Computed values

Calculations on the aqueous cleavage of the Si-H bond of SiH(CH3)2-H (a cluster model of hydrogen-rich SiC or SiCO) by OH⁻ (3 further explicit waters, etchant at 1 mol/L, associative path) with LC-ωPBE-D3(BJ)/SMD//B3LYP-D4 (remark: this method missed its lab check; the change with temperature is unreliable) yield a per-bond log10 TST rate (rate in s⁻¹) for 1 M etchant at T = 80 °C of -0.9.

With r2SCAN-D4/SMD//B3LYP-D4, we obtain for aqueous Si-O scission with H₂O₂ as the etching species (no O-O cleavage, SiF₃-OSiH₃ cluster for SiO₂) (extra explicit waters: 3, etchant: 1 M, mechanism: associative) (remark: this method missed its lab check; the change with temperature is unreliable) a per-bond log10 TST rate (rate in s⁻¹) for 1 M etchant at T = 80 °C of 3.8.